Computed values

Calculations on NO (one molecule) on hexagonal bilayer SiO2 (free-standing, no defects) with transition-state theory on r2SCAN+rVV10 (remark: not checked against measurements; rough, by a factor of ten or more; no tunnelling) yield a decadic logarithm of the sheet penetration rate (s⁻¹ per opening, from free gas at 1 bar, 25 °C) of -2.7, a log10(A/s⁻¹) for barrier crossing through the sheet, per pore, from the gas at 1 bar and 25 °C of 3.9, a decadic logarithm of the sheet penetration rate (s⁻¹ per opening, from free gas at 1 bar, 400 °C) of 1.6 and a log10(A/s⁻¹) for barrier crossing through the sheet, per pore, from the gas at 1 bar and 400 °C of 4.5. With LAK ΔSCF on r2SCAN geometries, we obtain for a Zn atom (neighbours O at 1.93, 1.97, 2.09 and 2.19 Å; H at 1.82 Å; nearest metal In at 2.95 Å; 1.82 Å from the defect) at interstitial H (charge -1; as H on metal; nearest metals Zn at 1.8 Å, In at 2.0 Å, In at 2.4 Å, Ga at 2.7 Å and Ga at 2.7 Å) in a-InGaZnO4 obtained at a quenching rate of 3 K ps⁻¹ (remark: not checked against measurements; a learned potential made the glass; usually not the lowest form at this charge; without the cell's charged background, about 0.2 eV higher per unit of positive charge) a zinc 2p core-level binding energy minus its mean value in the film without defects of -0.28 eV. With r2SCAN molecular dynamics, we obtain for the recoil ejection of Cl from the surface of initially bare Ru(0001), then modified (added Cl: 5.3 per nm²) (kick along the outward normal to the Cl atom, which has 3 Cl-Ru bonds to the surface and is outermost, 0.76 nm² cell at 0 K, one trajectory after a recoil of 4.096 eV) an E_kin,⊥ of the Cl atom at 12.92 fs of 3.31 eV, an E_kin,⊥ of the Cl atom at 24.19 fs of 2.43 eV, an E_kin,⊥ of the Cl atom at 40.5 fs of 1.55 eV, an E_kin,⊥ of the Cl atom at 57.36 fs of 1.03 eV and an E_kin,⊥ of the Cl atom at 82.33 fs of 0.68 eV. With rev-vdW-DF2, we obtain for O2 on S's site in free-standing monolayer GaS (remark: not checked against measurements) an E_f (q = 0) relative to O2 gas and α-S of -3.86 eV. Calculations on a vacancy–N defect pair (Vac_Ga–N_O) in monoclinic Ga2O3 (charge +3, spin 1/2, on the Ga site with 4 O at a mean 1.84 Å and the O site with 3 Ga at a mean 1.91 Å, about Cs symmetry, nucleus: Ga with 5 O at 1.89 to 2.04 Å, 3.22 Å from the atom with the most spin) with PBEsol on HSE06 geometries (remark: the isotropic part lacks core polarization) yield a Fermi contact term for ⁶⁹Ga of 11.7 MHz and an axial hyperfine coupling constant b of ⁶⁹Ga (with A∥ = a + 2b) of 1.83 MHz. Calculations on a substrate-free HfO2 film 6 cation layers thick, cut parallel to the (101) plane of the tetragonal P42/nmc crystal (indexed on a 3.6 × 3.6 × 5.2 Å cell, bare, doped with 1 Nb for Hf and 1 N for O per 45 Å² cell, dopants in the second cation layer) with one-shot HSE06 on r2SCAN+rVV10 orbitals and geometries (remark: the same calculation in r2SCAN+rVV10 missed its lab check; the doped film is only metastable; the doped film is only metastable with the dopants in the middle) yield a segregation energy from the film's middle (negative if favorable) of -0.185 eV per Nb. Calculations on magnesium solute at the Σ11[1-10](113) symmetrical tilt grain boundary in face-centered cubic rhodium (Γ = 1/0.84 atoms/nm²) with DFT (r2SCAN) (remark: only its sign was checked against measurements) yield a ΔW_sep per solute atom (Rice-Wang), solute at the most stable site of either fracture surface, negative for embrittlement of -0.69 eV and a ΔW_sep per unit area with the solute on its preferred fracture surface, at the most stable site of -0.13 J/m2. Calculations on phosphorus occupying an indium lattice site near the interface of Al2O3 on In-terminated InP(001) (0.9 Å into the InP from interface 1, the upper cation-terminated (001) face of InP against Al2O3, at a site bonded to 3 O + 2 P) with hybrid DFT (HSE06) (remark: one site in one model; this method missed its lab check) yield a trap energy ET − EV for the 0/-1 transition, with respect to the InP valence band of 1.09 eV, a distance below the InP CBM of the Fermi level at which charge states 0 and -1 have equal formation energy of 0.23 eV, a (0/-1) charge transition level above the a-Al2O3 VBM of 2.82 eV and a thermodynamic transition level (0/-1), energy below the conduction band minimum of amorphous Al2O3 of 2.62 eV. Calculations on CH3CHCH2(ads) → CH3CHCH(ads) + H(ads) on the Cu(111) surface with harmonic transition-state theory on optB88-vdW//rev-vdW-DF2 (remark: the same calculation in rev-vdW-DF2 missed its lab check on barriers) yield a log10 of the forward rate constant in s⁻¹ at 200 °C of -0.7, a log10 of the forward rate constant in s⁻¹ at 300 °C of 1.7, a log10 of the forward rate constant in s⁻¹ at 400 °C of 3.4, a log10 of the backward rate constant in site⁻¹ s⁻¹ at 300 °C and unit coverages of 6.8 and a log₁₀ of the surface reaction probability per collision from the gas phase at 300 °C of -10.8. Calculations on Ir substituting for Si (Ir_Si) in zincblende Si0.5Ge0.5 (ordered alloy, lowest-energy configuration for each charge state) with DFT (r2SCAN) (remark: the same atoms are lower as another defect; the spin is unsure; not checked against measurements) yield a defect relaxation volume in charge state -1 at EF = E_VBM of -0.5 Å³, a trace of the relaxation volume tensor for q = -1, EF at the CBM of 2.3 Å³, a minimum dE_f/dε over defect orientations for biaxial tensile strain in the (001) plane, q = -1, EF at the VBM of -74 meV/%, a (dE_f/dε_∥)_max over orientations, (001) biaxial strain, tension positive, q = -1, EF = E_VBM of 42 meV/%, a minimum ∂E_form/∂ε over orientations, uniaxial tension along [110] with lateral relaxation, charge state -1, Fermi level at Ev of -116 meV/% and a max ∂E_form/∂ε for [110] uniaxial stress, tension positive, maximum taken over orientations, charge state q = -1, εF = VBM of 45 meV/%. With RPBE//rev-vdW-DF2, we obtain for Al(N(CH3)2) adsorbed on Mo(111) (remark: the same calculation in rev-vdW-DF2 missed its lab check) a reaction energy to form it from solid aluminum and gaseous CH4, NH3 and H2 of 0.36 eV. With ωB97M-V//PBE0-D3(BJ), we obtain for the gas-phase reaction Al(C2H5)2(hfac) → Al(C2H5)(hfac) + C2H5 (hfac: hexafluoroacetylacetonate) (remark: not checked against measurements) a ΔrH(298 K) of 236.6 kJ/mol.